First-principles data

formula & space group & case & theory & result \\
\hline
L12 Cu3Al & Pm-3m & - & r²SCAN & work of adhesion to Zn(0001) by r2SCAN 1.73 J/m²; energy of the interface with Zn(0001) by r2SCAN 0.14 J/m²; wetting ratio with Zn(0001) by r2SCAN 2.22 \\
Cu$_{3}$Si & P6$_{3}$/mmc & - & r²SCAN & work of adhesion to Zn(0001) by r2SCAN 1.36 J/m²; energy of the interface with Zn(0001) by r2SCAN 0.23 J/m² \\
gamma′-AlNi$_{3}$ & - & partner: Zn(0001) & r²SCAN & work of adhesion to Zn(0001) by r2SCAN 2.72 J/m² \\